DFT results

| Compound | Space group | System | Theory | Largest shift of a host atom [Å] |
|---|---|---|---|---|
| GaAl2PAs2 | P3m1 | neutral P interstitial, 24-atom cell | DFT (PBEsol) | 1.103 |
| NiO | R-3m | neutral H interstitial, 28-atom cell | DFT (PBEsol) | 0.285 |
| ZrTi₂N₃ | P3̄m1 | neutral hydrogen in an interstitial position (Hᵢ), supercell of 24 atoms | DFT (PBE) | 0.103 |
| MgZn₅O₆ | P3m1 | neutral magnesium interstitial (Mgᵢ), supercell of 36 atoms | DFT (PBEsol) | 0.745 |
| magnesium orthosilicate | Fd3̄m | neutral hydrogen in an interstitial position (Hᵢ), supercell of 28 atoms | DFT (PBEsol) | 0.273 |
| CdZn₂Te₃ | P3m1 | neutral fluorine in an interstitial position (Fᵢ), supercell of 24 atoms | r2SCAN meta-GGA | 0.612 |
| scandium nitride | Fm3̄m | neutral nitrogen interstitial (Nᵢ), supercell of 32 atoms | DFT-LDA | 0.593 |
| GeCr₂SiTe₆ | R3 | neutral tellurium interstitial (Teᵢ), supercell of 30 atoms | rVV10 | 1.241 |